First-principles data

Formula	Case	Theory	Remark	Equilibrium charge state for any Fermi level position in the Ge gap [e]
a Ge dangling bond (backed by three O) with added H near the interface of nitrided GeO2 on Ge(001)	5.1 Å into the amorphous GeO2 from interface 1	r2SCAN meta-GGA	one site in one model; shallow levels aren't counted; a lower structure may be missing	0.00
a Ge dangling bond (backed by two Ge and one O) with added Cl near the interface of HfO2 on Ge(001)	0.3 Å into the Ge from interface 2, the lower (001) face of Ge against HfO2	r2SCAN meta-GGA	one site in one model; shallow levels aren't counted; a lower structure may be missing	0.00
Ge dangling bond with three Ge back-bonds in the near-interface region of Ge(001) covered by Al2O3	0.3 Å into the Ge from interface 1, the upper (001) face of Ge against Al2O3	HSE06 hybrid DFT	one site in one model; shallow levels aren't counted; includes a wider rearrangement of the stack	1